| compound | case | functional | remark | result |
|---|---|---|---|---|
| bare TiN(100) surface | ordered monolayer of the phosphonic acid C12H24F3O3P (R-PO(OH)2 → RPO3H* + ½ H2, R = 12,12,12-trifluorododecyl), 3.74 molecules per nm², 1 per cell | optB88-vdW on rev-vdW-DF2 geometries | this kind of calculation missed its lab check; such changes were mostly too negative; noisy by about 0.05 eV | work function shift ΔΦ on coating 1.27 eV |
| m-ZrO2(010) with TiN(001) top and bottom electrodes and 5.5 additional O atoms per nm² | O atom (bonded to 1 Mg at 1.99 Å and 2 Zr at 2.00 to 2.05 Å; bonded to the added Mg; 4.2 Å into the monoclinic ZrO2(010) from the electrode's outer plane) at Mg on Zr's site (3.2 Å into the monoclinic ZrO2(010) from the electrode's outer plane) in a stack | LAK ΔSCF on r2SCAN geometries | atoms' shifts narrowly missed their lab check; one small model of the interface; includes a wider rearrangement of the stack; the oxide's binding energies are probably too high | O 1s BE (vs. EF, calibrated to one measured line) 529.85 eV |